Calculated properties

We ran r2SCAN+rVV10 on CsK2Au3As2 (R-3m) and found that its theoretical band gap is 1.1 eV. When hexagonal hafnium molybdenum arsenide (HfMoAs) (No. 189) is calculated with r2SCAN, the G-modulus is 107 GPa, the Young's modulus is 271 GPa, the Poisson ratio (ν) is 0.27, the ρ is 11.5 g cm⁻³, the incompressibility K is 196 GPa and the AU is 0.10.